Y8Al in I4/mmm / DFT-r2SCAN / density of electronic states g(E) within roughly 0.2 eV on either side of the Fermi level 1.565 states/eV per atom
Sc2PdCu2 in I4/mmm, (101) surface, 9.6 Å film / DFT (LDA) / density of electronic states g(E) within roughly 0.2 eV on either side of the Fermi level 0.693 states/eV per atom
Zr3PtPd2Zn3 in P-62m, (10-10) surface, 12.3 Å film / DFT-PBEsol / density of electronic states g(E) within roughly 0.2 eV on either side of the Fermi level 0.785 states/eV per atom
Ta5Mo in C2/m, (100) surface, 19.6 Å film / HSE12 / density of electronic states g(E) within roughly 0.2 eV on either side of the Fermi level 0.651 states/eV per atom
CaLa2Te3 in P-3m1 / v2-sregTM / density of electronic states g(E) within roughly 0.2 eV on either side of the Fermi level 0.460 states/eV per atom
VB in I41/amd, (110) surface, 6.3 Å film / DFT-PBEsol / density of electronic states g(E) within roughly 0.2 eV on either side of the Fermi level 0.561 states/eV per atom
Ta2NbW5 in I4/mmm, (100) surface, 6.8 Å film / HSE12s / density of electronic states g(E) within roughly 0.2 eV on either side of the Fermi level 0.743 states/eV per atom
LaZn5Ga2 in Immm, (010) surface, 14.1 Å film / DFT-r2SCAN / density of electronic states g(E) within roughly 0.2 eV on either side of the Fermi level 0.280 states/eV per atom
ScHfRhZn in P4mm, (110) surface, 4.6 Å film / optPBE-vdW / density of electronic states g(E) within roughly 0.2 eV on either side of the Fermi level 1.061 states/eV per atom
NaLi2CrO4 in I-42m, (100) surface, 5.0 Å film / DFT-PBEsol / density of electronic states g(E) within roughly 0.2 eV on either side of the Fermi level 0.418 states/eV per atom / spin polarization around the Fermi energy 100 % / largest atomic spin magnetic moment 0.760 Bohr magnetons
BaIr2As2 in I4/mmm, (100) surface, 6.1 Å film / HISS+SOC / density of electronic states g(E) within roughly 0.2 eV on either side of the Fermi level 0.312 states/eV per atom
In2Se in P-3m1 / DFT (LDA) / density of electronic states g(E) within roughly 0.2 eV on either side of the Fermi level 0.299 states/eV per atom / mean Fermi speed 8.286 10⁵ m/s
PdAsS in P213, (001) surface, 8.9 Å film / r2SCAN+SOC / density of electronic states g(E) within roughly 0.2 eV on either side of the Fermi level 0.440 states/eV per atom
TiZnBi, (001)-oriented film, about 14 Å thick ({001} on the underlying tetragonal axes), with As for the outermost Bi / DFT-HSE06 / density of electronic states g(E) within roughly 0.2 eV on either side of the Fermi level 0.410 states/eV per atom
WTi2SiC4 in P3m1, (11-20) surface, 8.1 Å film / SOGGA / density of electronic states g(E) within roughly 0.2 eV on either side of the Fermi level 0.418 states/eV per atom
WMo2Si6 in Fmmm / DFT-r2SCAN / density of electronic states g(E) within roughly 0.2 eV on either side of the Fermi level 0.066 states/eV per atom
Sc4HfAl2 in R-3m, (0001) surface, 14.5 Å film / DFT-r2SCAN / density of electronic states g(E) within roughly 0.2 eV on either side of the Fermi level 1.154 states/eV per atom
HfTe in P-6m2, (11-20) surface, 9.2 Å film / r2SCAN+SOC / density of electronic states g(E) within roughly 0.2 eV on either side of the Fermi level 0.494 states/eV per atom
MoRu4Co in P-6m2, (11-20) surface, 4.0 Å film / DFT-r2SCAN / density of electronic states g(E) within roughly 0.2 eV on either side of the Fermi level 1.010 states/eV per atom / spin polarization around the Fermi energy 2.39 % / largest atomic spin magnetic moment 2.115 Bohr magnetons
Ni5GeAs2 in Immm / HISS / density of electronic states g(E) within roughly 0.2 eV on either side of the Fermi level 0.360 states/eV per atom
Au4CuGa in Cmmm, (010) surface, 5.4 Å film / DFT-r2SCAN / density of electronic states g(E) within roughly 0.2 eV on either side of the Fermi level 0.328 states/eV per atom
TaRh2 in Pnma, (001) surface, 4.1 Å film / DFT-r2SCAN / density of electronic states g(E) within roughly 0.2 eV on either side of the Fermi level 0.630 states/eV per atom
ScPt5Zn4 in P4/mmm, (101) surface, 11.4 Å film / SOGGA / density of electronic states g(E) within roughly 0.2 eV on either side of the Fermi level 0.311 states/eV per atom
LaPtPdIn in P-6m2, (11-20) surface, 6.9 Å film / optB88-vdW / density of electronic states g(E) within roughly 0.2 eV on either side of the Fermi level 0.579 states/eV per atom